Calculated properties

We ran a mean-field microkinetic model on r2SCAN+rVV10//rev-vdW-DF2 (worse than guessing on published processes) on the Ni(CH2CHCH2)2/H2O2 thermal ALD process for Ni on Ni(111) (doses: 10 Pa for 2 s then 100 Pa for 10 s, with 5 s purges) (remark: this model missed its lab check; the model has no sink for the precursor's carbon, so any that stays limits growth; no growth of Ni, with solid C favoured; that may be false, as this functional puts deposition too far uphill) and found that its net growth per cycle of nickel at a deposition temperature of 100 °C is 0.00 atoms/nm².